Ba3SrTa2O9 (space group P-3m1), +1.2% biaxial strain in the (10-10) plane by AM05 -> theoretical band gap 3.47 eV
Ba3B2Ti3O12 (space group P-62m), +1.6% biaxial strain in the (0001) plane by optB86b-vdW -> theoretical band gap 2.26 eV
Mg1 Rb1 Sb1 (space group P4/nmm), at 1 gigapascals by DFT-HSE06 -> theoretical band gap 1.67 eV
wurtzite BP (space group P63mc), +0.8% [0001] uniaxial strain by DFT-HSE06 -> theoretical band gap 1.79 eV; vs observed: unstrained BP (F-43m): band gap = 2.02 eV
Al1 As1 C2 Mo4 (space group P-6m2) by MS2 -> theoretical band gap 0.00 eV
Ag1 Cu1 K2 Te2 (space group P-6m2) by DFT (LDA) -> theoretical band gap 0.24 eV
Al2 As1 In3 Sb4 (space group R3m), ε_biax = -1.5% in the (0001) plane, all other strains zero by r2SCAN+D4 (remark: doubtful: the gap is so narrow that the bands may be crossed or inverted) -> theoretical band gap 0.08 eV
Ni6 Ta1 V1 (space group Cmmm), +1% [100] uniaxial strain by MN15-L -> theoretical band gap 0.00 eV
Al1 Ga5 Sb6 (space group R3) by DFT-HSE06 -> theoretical band gap 0.76 eV
ordered Sr0.5Ca0.5S3 (space group P-4) by optB88-vdW -> theoretical band gap 1.52 eV
Ca2BiInS5 (space group Cmc21) by CAM-B3LYP -> theoretical band gap 5.42 eV
Hf3N2 (space group R-3m), on the lattice of Ti3N2 by MS-PBEl -> theoretical band gap 0.00 eV
InAl3Ga2N6 (space group Cm), +1.5% biaxial strain in the (001) plane by DFT-PBEsol -> theoretical band gap 2.20 eV
Ca1 I1 P1 Sr1 (space group R3m), constrained to the SrCaAsI lattice by LAK -> theoretical band gap 2.34 eV
Li1 Lu1 S2 (space group R-3m) by DFT-HSE06 -> theoretical band gap 2.98 eV
Bi4 Rh4 S1 Se3 (space group R3), -0.8% [11-20] uniaxial strain by DFT-r2SCAN -> theoretical band gap 0.40 eV
Al4 As1 N3 (space group Pmm2) by HSEsol -> theoretical band gap 0.00 eV
Cu2 S4 Si1 Zn1 (space group Pmn21), (001) in-plane biaxial strain of -1.5% by DD-RSH-CAM -> theoretical band gap 3.39 eV; vs observed: unstrained Cu2 S4 Si1 Zn1 (wurtz-stannite, Pmn21): band gap = 3.1 eV (indirect, E parallel to c, extrapolated to 0 K)
B1 Ga1 P2 (space group P-4m2), +1.6% strain along the [100] axis, no transverse cell relaxation by mBJ -> theoretical band gap 1.32 eV
K1 Lu1 O2 (space group R-3m) by DD-RSH-CAM -> theoretical band gap 3.53 eV
Cu1 Mn1 Zn6 (space group P4/mmm), (001) in-plane biaxial strain of -2% by DFT-HSE06 -> theoretical band gap 0.00 eV
C1 Ge1 (space group R-3m), (0001) in-plane biaxial strain of -1% by HSE12s -> theoretical band gap 0.98 eV
F1 I2 Y1 (space group P63/mmc) by HSE06+D3 -> theoretical band gap 3.60 eV
S2 Te1 Zn3 (space group I212121) by DFT-PBEsol -> theoretical band gap 1.01 eV